{"compound": "AlCa2O6Ta", "space_group": "I4/m, tetragonal", "method": "r²SCAN shifted to the HSE06 gap", "refractive index at 589 nm (across c)": 2.00, "refractive index at 589 nm (along c)": 2.02}
{"compound": "C2GaHf4P", "space_group": "P-6m2, hexagonal", "method": "r²SCAN", "states at the Fermi level [per eV per atom]": 0.31}
{"compound": "CaPtAl6", "space_group": "P4/mmm", "method": "r²SCAN", "interband ε2 (0.5 eV)": 50, "interband ε2 (0.75 eV)": 32, "interband ε2 (1 eV)": 27, "interband ε2 (1.25 eV)": 20, "interband ε2 (1.5 eV)": 18, "interband ε2 (2 eV)": 18}
{"compound": "CaF4Pd", "space_group": "I4/mcm, tetragonal", "method": "r²SCAN", "electron density of states mass [m_e]": 3.9, "effective density of conduction states at 300 K [per cm³]": 1.9e+20, "distance to the next conduction band [eV]": 0.24, "hole mass [m_e]": 13, "hole density of states mass [m_e]": 15, "effective density of valence states at 300 K [per cm³]": 1.4e+21}
{"compound": "C8H16Au2N8Zn", "space_group": "C2/m, monoclinic", "method": "r²SCAN+rVV10", "calculated band gap [eV]": 2.09}
{"compound": "TiRh4Ga3", "space_group": "P4/mmm", "method": "r²SCAN", "mean Bader basin volume (Ti) [Å³]": 9.0, "mean Bader basin volume (Rh) [Å³]": 16.9, "mean Bader basin volume (Ga) [Å³]": 11.3}
{"compound": "Ga4Hf3Mn2", "space_group": "C2/m, monoclinic", "method": "r²SCAN", "states at the Fermi level per eV per atom of its element (Hf 5d)": 0.61, "states at the Fermi level per eV per atom of its element (Mn 3d)": 0.61, "states at the Fermi level per eV per atom of its element (Ga 4s)": 0.018, "states at the Fermi level per eV per atom of its element (Ga 4p)": 0.17}
{"compound": "NaS4TlW", "space_group": "P21/m, monoclinic", "method": "HSE06", "calculated least direct gap [eV]": 2.67, "calculated band gap with spin-orbit coupling [eV]": 2.60, "calculated least direct gap with spin-orbit coupling [eV]": 2.66}
{"compound": "Eu4K2Na2Nb2O13", "space_group": "C2/c, monoclinic", "method": "r²SCAN shifted to the HSE06 gap", "refractive index at 589 nm (at 42° from a)": 1.90, "refractive index at 589 nm (at 16° from c)": 1.93, "refractive index at 589 nm (along b)": 1.94}
{"compound": "C4H9Cl2N3Pt", "space_group": "C2/c, monoclinic", "method": "r²SCAN+rVV10", "calculated band gap [eV]": 3.16}
{"compound": "CaPdSn6", "space_group": "Amm2, orthorhombic", "method": "r²SCAN", "field gradient Vzz (Ca) [×10²¹ V/m²]": 0.64, "field gradient's asymmetry (Ca)": 0.85, "quadrupole coupling size (Ca) [MHz]": 0.627, "highest NQR line (Ca) [MHz]": 0.124, "field gradient Vzz (Pd) [×10²¹ V/m²]": 1.58, "field gradient's asymmetry (Pd)": 0.85}
{"compound": "RhPtSn", "space_group": "P63/mmc", "method": "r²SCAN", "unscreened plasma energy of free electrons [eV]": 4.50, "least unscreened plasma energy over polarisations [eV]": 3.05, "lowest plasmon [eV]": 19.37, "plasmonic quality −ε1/ε2 at 633 nm": 0.07, "sunlight absorbed by an opaque piece [%]": 43, "daylight through a 10 nm film [%]": 31}
{"compound": "La3O10Tc2", "space_group": "C2/m, monoclinic", "method": "r²SCAN", "net moment [μB/atom]": 0.00}
{"compound": "C32H32N2", "space_group": "P-1, triclinic", "method": "r²SCAN+SOC", "valence spin splitting [meV]": 0.00, "valence spin splitting coefficient α [eV Å]": 0.00, "conduction spin splitting [meV]": 0.00, "conduction spin splitting coefficient α [eV Å]": 0.00}
{"compound": "Ba6Br3PSe2", "space_group": "C2/m, monoclinic", "method": "r²SCAN+rVV10", "energy of formation [eV/atom]": -2.08}
{"compound": "La2PTe", "space_group": "R-3m, rhombohedral", "method": "r²SCAN+rVV10", "width of hyperbolic range [eV]": 0.19, "mean interband ε2 from 800 to 2500 nm": 5.6}
{"compound": "Np2O7Rb2", "space_group": "Imma, orthorhombic", "method": "r²SCAN+U", "volume [Å³/atom]": 17.3}
{"compound": "CaPSbSrZn", "space_group": "Cmc21, orthorhombic", "method": "r²SCAN+rVV10", "hole mass (along a) [m_e]": 0.11, "hole mass (along c) [m_e]": 0.60, "hole mass (along b) [m_e]": 0.62}
{"compound": "Hf4CuAg", "space_group": "P4/mmm", "method": "r²SCAN", "bulk modulus [GPa]": 122}
{"compound": "Ag3Cu2Pd4", "space_group": "C2/m, monoclinic", "method": "r²SCAN", "states at the Fermi level per eV per atom of its element (Pd 4d)": 0.58, "states at the Fermi level per eV per atom of its element (Cu 3d)": 0.15, "states at the Fermi level per eV per atom of its element (Ag 4d)": 0.064}
{"compound": "alpha-Na3S4Sb", "method": "r²SCAN", "nearest neighbours (Sb–S) [Å]": 2.34, "nearest neighbours (Na–S) [Å]": 2.89}
{"compound": "Cs2AgTaSe4", "space_group": "Fddd", "method": "r²SCAN+rVV10", "mean Bader basin volume (Cs) [Å³]": 39.2, "mean Bader basin volume (Ag) [Å³]": 23.0, "mean Bader basin volume (Ta) [Å³]": 15.6, "mean Bader basin volume (Se) [Å³]": 39.7}
{"compound": "Ba4AlNbO8", "space_group": "P21/c", "method": "r²SCAN", "electrons per atom (filled shells, O 2p)": 5.2, "band centre from the valence band top (filled shells, O 2p) [eV]": -1.58}
{"compound": "Ga2InMg8", "space_group": "C2/m, monoclinic", "method": "r²SCAN", "interband ε2 (3 eV)": 8.9, "interband ε2 (5 eV)": 1.4}